First-principles data

A Cl atom (bonded to In; accepting an H bond from O; one of 3 alike) of intact adsorbed InCl3 on (101)-oriented α-cristobalite SiO$_2$ with a single-silanol surface concentration of 4.9 × 10¹⁴ cm⁻² (areal coverage of 0.61 per square nanometer) was studied in r²SCAN on r²SCAN+rVV10 geometries, where its Bader effective charge of chlorine in the ground state equals -0.58 e, its q$_{Bader}$(Cl) with the core hole (hole charge included) equals 0.11 e, its number of electrons gained by the adsorbate on core-hole formation from Bader analysis, which overestimates the charge transfer equals 0.09 and its full span of initial-state Cl 2p3/2 XPS shifts within the set of like atoms (highest − lowest) equals 0.35 eV. Within r²SCAN on r²SCAN+rVV10 geometries, a Cl atom (bonded to Si of the surface) of reacted SiH2Cl2 (split into ClH2Si (on N and Si) and Cl (on Si)) on bare (0001) β-Si$_3$N$_4$ (areal coverage of 0.67 per square nanometer) (remark: the surface is metastable, as it has a lower form; other products may be lower) is found to have a Bader effective charge of chlorine in the ground state of -0.75 e, a q$_{Bader}$(Cl) with the core hole (hole charge included) of 0.01 e and a number of electrons gained by the adsorbate on core-hole formation from Bader analysis, which overestimates the charge transfer of 0.21. Within r²SCAN on r²SCAN+rVV10 geometries, a Cl atom (in Cl3Si; bonded to Si; one of 3 alike) of reacted SiCl4 (split into Cl3Si (on O) and Cl (on Zn)) on ZnO(0001) (wurtzite, hydroxylated, 5.6 bridging OH/nm²) (areal coverage of 0.92 per square nanometer) (remark: the slab has an unscreened polarization field; other products may be lower) is found to have a Bader effective charge of chlorine in the ground state of -0.76 e, a q$_{Bader}$(Cl) with the core hole (hole charge included) of 0.01 e, a number of electrons gained by the adsorbate on core-hole formation from Bader analysis, which overestimates the charge transfer of 0.15 and a full span of initial-state Cl 2p3/2 XPS shifts within the set of like atoms (highest − lowest) of 0.36 eV. Within r²SCAN on r²SCAN+rVV10 geometries, a Cl atom (bonded to In) of intact adsorbed InCl3 on clean Si(100)-p(2×2) surface with asymmetric dimers (areal coverage of 0.85 per square nanometer) (remark: partly dissociated, with a bond stretched by over 18%; at best metastable, as a reacted form is lower; a charge-transfer final state, so the main line may lie higher) is found to have a q$_{Bader}$(Cl) with the core hole (hole charge included) of 0.09 e and a number of electrons gained by the adsorbate on core-hole formation from Bader analysis, which overestimates the charge transfer of 0.52. Within DFT (r2SCAN), interstitial Cl in Ru in P63/mmc (most stable site, Cl next to 6 Ru) is found to have a net Bader charge of chlorine of -0.62 e and a Cl Bader volume of 10.4 Å³. A Cl atom (bonded to Ga of the surface) of reacted SiH2Cl2 (split into ClH2Si (on O) and Cl (on Ga)) on amorphous InGaZnO4 with 6.9 OH per nm² (coverage 0.86 per nm²) was studied in r²SCAN on r²SCAN+rVV10 geometries (remark: one small patch, and a learned potential made the glass; the surface is metastable, as it has a lower form; other products may be lower), where its Bader effective charge of chlorine in the ground state equals -0.63 e, its q$_{Bader}$(Cl) with the core hole (hole charge included) equals 0.11 e and its number of electrons gained by the adsorbate on core-hole formation from Bader analysis, which overestimates the charge transfer equals 0.24. Within r²SCAN on r²SCAN+rVV10 geometries, a Cl atom (bonded to W) of intact adsorbed WOCl4 on bare RuAl (110) substrate (areal coverage of 1.00 per square nanometer) (remark: at best metastable, as a reacted form is lower) is found to have a Bader effective charge of chlorine in the ground state of -0.52 e. Within r²SCAN on r²SCAN+rVV10 geometries, a Cl atom (bonded to Hf of the surface) of reacted SiCl4 (split into Cl3Si (on O) and Cl (on Hf)) on am-HfO$_2$ with a surface OH concentration of 6.7 per nm² (areal coverage of 0.84 per square nanometer) (remark: one small patch, and a learned potential made the glass; other products may be lower) is found to have a Bader effective charge of chlorine in the ground state of -0.76 e, a q$_{Bader}$(Cl) with the core hole (hole charge included) of 0.02 e and a number of electrons gained by the adsorbate on core-hole formation from Bader analysis, which overestimates the charge transfer of 0.19. A Cl atom (bonded to Hf; one of 2 alike) of intact adsorbed HfCl4 on AlN(0001) with 0.75 F per top-layer Al atom (areal coverage of 1.00 per square nanometer) was studied in r²SCAN on r²SCAN+rVV10 geometries (remark: the slab has an unscreened polarization field; a bond of the surface opens), where its Bader effective charge of chlorine in the ground state equals -0.53 e, its q$_{Bader}$(Cl) with the core hole (hole charge included) equals 0.15 e and its number of electrons gained by the adsorbate on core-hole formation from Bader analysis, which overestimates the charge transfer equals 0.14. Within r²SCAN on r²SCAN+rVV10 geometries, a Cl atom (bonded to Al of the surface) of the adsorbed product of the step MoCl5 → MoCl4* + Cl* on bare Al(111) (coverage 0.91 per nm²) (remark: the product may have lower forms) is found to have a Bader effective charge of chlorine in the ground state of -0.81 e, a q$_{Bader}$(Cl) with the core hole (hole charge included) of -0.09 e and a number of electrons gained by the adsorbate on core-hole formation from Bader analysis, which overestimates the charge transfer of 0.41. Within r²SCAN on r²SCAN+rVV10 geometries, a Cl atom (bonded to Si) of intact adsorbed SiH3Cl on bare Cu(111) (coverage 1.14 per nm²) (remark: at best metastable, as a reacted form is lower) is found to have a Bader effective charge of chlorine in the ground state of -0.74 e, a q$_{Bader}$(Cl) with the core hole (hole charge included) of -0.08 e and a number of electrons gained by the adsorbate on core-hole formation from Bader analysis, which overestimates the charge transfer of 0.62. A Cl atom (in Cl3Hf; bonded to Hf, and to Ir of the surface) of the adsorbed product of the step HfCl4 → HfCl3* + Cl* on clean Ir(111) surface (areal coverage of 0.98 per square nanometer) was studied in r²SCAN on r²SCAN+rVV10 geometries (remark: the product may have lower forms), where its Bader effective charge of chlorine in the ground state equals -0.53 e, its q$_{Bader}$(Cl) with the core hole (hole charge included) equals 0.00 e and its number of electrons gained by the adsorbate on core-hole formation from Bader analysis, which overestimates the charge transfer equals 0.60. A Cl atom (bonded to 3 W of the surface; one of 3 alike) of reacted Si(nPr)Cl3 (split into C3H7Si (on W) and 3 × Cl (on W)) on bare W(110) (coverage 0.88 per nm²) was studied in r²SCAN on r²SCAN+rVV10 geometries (remark: other products may be lower), where its Bader effective charge of chlorine in the ground state equals -0.63 e, its q$_{Bader}$(Cl) with the core hole (hole charge included) equals -0.13 e, its number of electrons gained by the adsorbate on core-hole formation from Bader analysis, which overestimates the charge transfer equals 0.58 and its full span of initial-state Cl 2p3/2 XPS shifts within the set of like atoms (highest − lowest) equals 0.10 eV. A Cl atom (bonded to Mo, and to Ti of the surface; Cl-Mo 2.61 Å, Cl-surface Ti 2.39 Å) of intact adsorbed MoOCl4 on TiN(111) with a mixed O/OH termination (O:OH = 2:1) filling all sites of the next N layer (areal coverage of 1.08 per square nanometer) was studied in r²SCAN on r²SCAN+rVV10 geometries (remark: an idealized termination; a bond of the surface opens), where its Bader effective charge of chlorine in the ground state equals -0.61 e, its q$_{Bader}$(Cl) with the core hole (hole charge included) equals 0.01 e and its number of electrons gained by the adsorbate on core-hole formation from Bader analysis, which overestimates the charge transfer equals 0.59. A Cl atom (bonded to Al of the surface; Cl-surface Al 2.12 Å) of reacted SiH2Cl2 (split into SiH2 (on O) and 2 × Cl (on Al)) on clean α-Al$_2$O$_3$(0001) slab (areal coverage of 0.73 per square nanometer) was studied in r²SCAN on r²SCAN+rVV10 geometries (remark: other products may be lower), where its Bader effective charge of chlorine in the ground state equals -0.80 e, its q$_{Bader}$(Cl) with the core hole (hole charge included) equals 0.03 e and its number of electrons gained by the adsorbate on core-hole formation from Bader analysis, which overestimates the charge transfer equals 0.16. A Cl atom (in Cl3Si; bonded to Si, and to Rh of the surface; one of 2 alike) of reacted SiCl4 (split into Cl3Si (on Rh) and Cl (on Rh)) on clean Rh(111) surface (areal coverage of 1.01 per square nanometer) was studied in r²SCAN on r²SCAN+rVV10 geometries (remark: other products may be lower), where its Bader effective charge of chlorine in the ground state equals -0.66 e, its q$_{Bader}$(Cl) with the core hole (hole charge included) equals -0.08 e and its number of electrons gained by the adsorbate on core-hole formation from Bader analysis, which overestimates the charge transfer equals 0.71. Within r²SCAN on r²SCAN+rVV10 geometries, a Cl atom (in Cl3Mo; bonded to Mo, and to Si of the surface; one of 3 alike) of reacted MoCl5 (split into Cl3Mo (on Co and Si), Cl (on Co and Si) and Cl (on Si)) on clean CoSi$_2$(111) with the surface stacking sequence Si/Co/Si (areal coverage of 0.91 per square nanometer) (remark: other products may be lower) is found to have a Bader effective charge of chlorine in the ground state of -0.68 e, a q$_{Bader}$(Cl) with the core hole (hole charge included) of -0.07 e, a number of electrons gained by the adsorbate on core-hole formation from Bader analysis, which overestimates the charge transfer of 0.60 and a full span of initial-state Cl 2p3/2 XPS shifts within the set of like atoms (highest − lowest) of 0.10 eV. Within r²SCAN on r²SCAN+rVV10 geometries, a Cl atom (bonded to 3 In of the surface) of reacted MoO2Cl2 (split into ClMoO2 (on In and O) and Cl (on In)) on clean In$_2$O$_3$(111) (bixbyite, space group Ia-3) (areal coverage of 0.56 per square nanometer) (remark: other products may be lower) is found to have a Bader effective charge of chlorine in the ground state of -0.63 e, a q$_{Bader}$(Cl) with the core hole (hole charge included) of 0.04 e and a number of electrons gained by the adsorbate on core-hole formation from Bader analysis, which overestimates the charge transfer of 0.30. A Cl atom (bonded to 3 Mo of the surface; one of 4 alike) of reacted WCl5 (split into ClW (on Mo) and 4 × Cl (on Mo)) on clean Mo(110) surface (areal coverage of 0.89 per square nanometer) was studied in r²SCAN on r²SCAN+rVV10 geometries (remark: other products may be lower), where its Bader effective charge of chlorine in the ground state equals -0.61 e, its q$_{Bader}$(Cl) with the core hole (hole charge included) equals -0.10 e and its number of electrons gained by the adsorbate on core-hole formation from Bader analysis, which overestimates the charge transfer equals 0.60. Within r²SCAN on r²SCAN+rVV10 geometries, a Cl atom (bonded to Si, and to Mg of the surface; one of 4 alike) of intact adsorbed SiCl4 on bare MgO (100) substrate (areal coverage of 0.71 per square nanometer) (remark: a bond of the surface opens) is found to have a Bader effective charge of chlorine in the ground state of -0.77 e, a q$_{Bader}$(Cl) with the core hole (hole charge included) of -0.02 e and a number of electrons gained by the adsorbate on core-hole formation from Bader analysis, which overestimates the charge transfer of 0.14. A Cl atom (bonded to Si; one of 2 alike) of intact adsorbed SiCl2 on bare NiAl (110) substrate (areal coverage of 1.08 per square nanometer) was studied in r²SCAN on r²SCAN+rVV10 geometries, where its Bader effective charge of chlorine in the ground state equals -0.75 e, its q$_{Bader}$(Cl) with the core hole (hole charge included) equals -0.09 e and its number of electrons gained by the adsorbate on core-hole formation from Bader analysis, which overestimates the charge transfer equals 0.77. an extra Cl atom in amorphous Ru50Ta50 (in one cell, at the most stable site, with nearby atoms Ta 2.41, Ta 2.45, Ru 2.48, Ta 2.53, Ta 2.57, Ta 2.66 Å away) was studied in DFT (r2SCAN) (remark: a learned potential made the glass), where its QTAIM charge on Cl equals -0.97 e, its approximate partial volume of Cl equals 15.9 Å³ and its maximum host-atom displacement (Ta atom) equals 1.22 Å. Within r²SCAN on r²SCAN+rVV10 geometries, a Cl atom (bonded to Zr of the surface; accepting 2 H bonds from O) of reacted HCl (split into Cl (on Zr) and H (on O)) on OH-terminated m-ZrO$_2$(-111) (4.5 bridging OH nm⁻²) (areal coverage of 0.75 per square nanometer) (remark: other products may be lower) is found to have a Bader effective charge of chlorine in the ground state of -0.74 e, a q$_{Bader}$(Cl) with the core hole (hole charge included) of 0.02 e and a number of electrons gained by the adsorbate on core-hole formation from Bader analysis, which overestimates the charge transfer of 0.23. Within r²SCAN on r²SCAN+rVV10 geometries, a Cl atom (bonded to As; one of 3 alike) of gaseous arsenic trichloride (AsCl3) (isolated gas-phase molecule) is found to have a Bader effective charge of chlorine in the ground state of -0.44 e and a q$_{Bader}$(Cl) with the core hole (hole charge included) of 0.17 e. Within DFT (r2SCAN), interstitial Cl diffusion in ruthenium monosilicide in Pm-3m, cubic (highest saddle point along the three-dimensional migration path, Cl adjacent to 4 Si and 2 Ru) is found to have a net Bader charge of chlorine of -1.11 e and a Cl Bader volume of 12.9 Å³. Within r²SCAN on r²SCAN+rVV10 geometries, a Cl atom (bonded to Mo, and to 2 Ni of the surface) of intact adsorbed MoCl5 on bare NiSi(010), in the setting Pnma, whose b is the shortest axis (coverage 0.89 per nm²) (remark: the thin slab distorts; the surface is metastable, as it has a lower form; partly dissociated, with a bond stretched by over 18%; at best metastable, as a reacted form is lower) is found to have a Bader effective charge of chlorine in the ground state of -0.55 e, a q$_{Bader}$(Cl) with the core hole (hole charge included) of -0.04 e and a number of electrons gained by the adsorbate on core-hole formation from Bader analysis, which overestimates the charge transfer of 0.59. Within r²SCAN on r²SCAN+rVV10 geometries, a Cl atom (in Cl3Hf; bonded to Hf; one of 3 alike) of the adsorbed product of the step O-H* + HfCl4 → O-HfCl3* + HCl on Ge(100)-(2×1), with one OH and one H on each dimer, and every OH on the same side of the row (coverage 0.78 per nm²) (remark: the product may have lower forms) is found to have a Bader effective charge of chlorine in the ground state of -0.68 e, a q$_{Bader}$(Cl) with the core hole (hole charge included) of 0.02 e, a number of electrons gained by the adsorbate on core-hole formation from Bader analysis, which overestimates the charge transfer of 0.17 and a full span of initial-state Cl 2p3/2 XPS shifts within the set of like atoms (highest − lowest) of 0.14 eV.